Calculated properties

When the etch step (*Si)2(*SiCl)SiCl + CF3(g) → (*Si)(*SiCl)SiCl(CF3) + *Si• (CF3• breaking the Si-Si back bond) on (100) silicon with a 2×1 dimer reconstruction and every dimer atom singly Cl-terminated (supercell cross-section 1.18 nm²) is calculated with transition-state theory on RPBE//r²SCAN+rVV10 (remark: r2SCAN+rVV10 missed its lab check on barriers; a higher saddle may lie on the way; a lower path may exist; semilocal DFT tends to lower or remove radicals' barriers), the log10(r/s⁻¹) for barrier crossing per vacant site from the gas at 1 Torr and 25 °C is -30.9, the log10(r/s⁻¹) for barrier crossing per vacant site from the gas at 1 Torr and 250 °C is -17.2 and the log10(r/s⁻¹) for barrier crossing per vacant site from the gas at 1 Torr and 600 °C is -9.7. When the reaction O-Ti(C5H5)(NMe2)2* + H2O → O-Ti(C5H5)(NMe2)(OH)* + HNMe2 (co-reactant's ligand exchange; following O-H* + TiCp(NMe2)3 → O-Ti(C5H5)(NMe2)2* + HNMe2; the grafted Ti is bonded to one O of the surface) on hydroxylated α-cristobalite SiO2(101) (single silanols, 4.9 OH/nm²) (slab area 1.63 nm² per cell) is calculated with transition-state theory on HSE06-D3(BJ)//r²SCAN+rVV10 with a ωB97M-V cluster correction (remark: r2SCAN+rVV10 missed its lab check on barriers; a higher saddle may lie on the way; a lower path may exist), the log10(r/s⁻¹) per free site from the gas at 1 Torr and 100 °C is -1.7, the log10(r/s⁻¹) per free site from the gas at 1 Torr and 200 °C is -0.9, the log10(r/s⁻¹) per free site from the gas at 1 Torr and 300 °C is -0.4, the log10(r/s⁻¹) per free site from the gas at 1 Torr and 400 °C is -0.1, the common logarithm of the rate coefficient in s⁻¹ for reaction from the adsorbed state at T = 100 °C is 0.1 and the common logarithm of the rate coefficient in s⁻¹ for reaction from the adsorbed state at T = 200 °C is 2.8. When the reaction H(g) + SiH2Cl* → SiH2* + HCl(g) (abstraction by a radical) at a surface Si atom on otherwise H-terminated 3C-SiC(001)-(2×1) surface (with an H-terminated Si neighbour, 1.52 nm² supercell) is calculated with transition-state theory on HSE06-D3(BJ)//r²SCAN+rVV10 (remark: r2SCAN+rVV10 missed its lab check on barriers), the log10(rate/s⁻¹) per free site from the gas at 1 Torr, 1100 °C is 3.9, the log10(rate/s⁻¹) per free site from the gas at 1 Torr, 1350 °C is 4.2 and the log10(rate/s⁻¹) per free site from the gas at 1 Torr, 1600 °C is 4.4. We ran transition-state theory on RPBE//r²SCAN+rVV10 on the reaction O-H* + InMe3 → O-InMe2* + CH4 (first ligand exchange) on hydroxylated m-HfO2(-111) surface bearing 2.3 terminal and 2.3 bridging OH plus 2.3 H2O per nm² (periodic surface cell, 1.31 nm²) (remark: r2SCAN+rVV10 missed its lab check on barriers) and found that its log10(rate/s⁻¹) per free site from the gas at 1 Torr, 100 °C is -11.4, its log10(rate/s⁻¹) per free site from the gas at 1 Torr, 200 °C is -9.1, its log10(rate/s⁻¹) per free site from the gas at 1 Torr, 300 °C is -7.6 and its log10(rate/s⁻¹) per free site from the gas at 1 Torr, 400 °C is -6.5. When the reaction O-H* + Si3H8 → O-SiH2(SiH3)* + SiH4 (first ligand exchange) on (0001) surface of α-Al2O3, hydroxylated with 15.3 bridging OH per nm² (slab area 1.37 nm² per cell) is calculated with transition-state theory on RPBE//r²SCAN+rVV10 (remark: r2SCAN+rVV10 missed its lab check on barriers), the log10(r/s⁻¹) per free site from the gas at 1 Torr and 100 °C is -31.4, the log10(r/s⁻¹) per free site from the gas at 1 Torr and 200 °C is -24.8, the log10(r/s⁻¹) per free site from the gas at 1 Torr and 300 °C is -20.5 and the log10(r/s⁻¹) per free site from the gas at 1 Torr and 400 °C is -17.4. When the etch step (*Ge)SiI3 + HF(g) → *GeH + SiI3F(g) (HF breaking the last Si-Ge back bond) on hydrogen-terminated germanium (111) with one Ge-H bond per top-layer atom (supercell cross-section 1.25 nm²) is calculated with transition-state theory on HSE06-D3(BJ)//r²SCAN+rVV10 with a ωB97M-V cluster correction (remark: r2SCAN+rVV10 missed its lab check on barriers; a lower path may exist), the log10(r/s⁻¹) for barrier crossing per vacant site from the gas at 1 Torr and 25 °C is -29.2, the log10(r/s⁻¹) for barrier crossing per vacant site from the gas at 1 Torr and 250 °C is -15.4, the log10(r/s⁻¹) for barrier crossing per vacant site from the gas at 1 Torr and 600 °C is -8.0, the common logarithm of the rate coefficient in s⁻¹ for crossing the barrier from the adsorbed state at 25 °C is -23.1 and the common logarithm of the rate coefficient in s⁻¹ for crossing the barrier from the adsorbed state at 250 °C is -8.3. We ran transition-state theory on rev-vdW-DF2//r²SCAN+rVV10 on the reaction Ga-N-H* + AlMe3 → Ga-N-AlMe2* + CH4 (next cycle's ligand exchange; following N-H* + GaMe3 → N-GaMe2* + CH4 and then N-GaMe2* + NH3 → N-GaMe(NH2)* + CH4 and then N-GaMe(NH2)* + NH3 → N-Ga(NH2)2* + CH4; the grafted Ga is bonded to one N and one NH2 of the surface) on (0001) face of β-Si3N4 bearing 6.0 NH2 and 6.0 NH per 100 Å² (slab area 1.50 nm² per cell) (remark: r2SCAN+rVV10 missed its lab check on barriers) and found that its log10(r/s⁻¹) per free site from the gas at 1 Torr and 400 °C is 1.9, its common logarithm of the rate coefficient in s⁻¹ for reaction from the adsorbed state at T = 100 °C is -4.3, its common logarithm of the rate coefficient in s⁻¹ for reaction from the adsorbed state at T = 200 °C is -0.5, its common logarithm of the rate coefficient in s⁻¹ for reaction from the adsorbed state at T = 300 °C is 2.0 and its common logarithm of the rate coefficient in s⁻¹ for reaction from the adsorbed state at T = 400 °C is 3.8. When the reaction H2(g) + CH3* → H* + CH4(g) (exchange with a surface group; the molecule's H atom bonds to the surface group's C atom, and the rest of the molecule stays on the surface) at a surface Ga atom on otherwise clean GaAs(111)A-2×2 (a neighbouring As bears H, 1.66 nm² cell) is calculated with transition-state theory on rev-vdW-DF2//r²SCAN+rVV10 (remark: not checked against measurements), the log10(rate/s⁻¹) per free site from the gas at 1 Torr, 400 °C is -7.3, the log10(rate/s⁻¹) per free site from the gas at 1 Torr, 550 °C is -5.4 and the log10(rate/s⁻¹) per free site from the gas at 1 Torr, 700 °C is -4.0. We ran transition-state theory on RPBE//r²SCAN+rVV10 on the reaction N-GaMe2* + NH2 → N-GaMe(NH2)* + Me (ligand's substitution by a radical; following N-H* + GaMe3 → N-GaMe2* + CH4; the grafted Ga is bonded to one N and one NH2 of the surface) on GaN(10-10), with one NH2 on each top Ga and one H on each top N (0.99 nm² cell) (remark: not checked against measurements) and found that its log10(rate/s⁻¹) per free site from the gas at 1 Torr, 100 °C is -13.2, its log10(rate/s⁻¹) per free site from the gas at 1 Torr, 200 °C is -9.9, its log10(rate/s⁻¹) per free site from the gas at 1 Torr, 300 °C is -7.7 and its log10(rate/s⁻¹) per free site from the gas at 1 Torr, 400 °C is -6.2.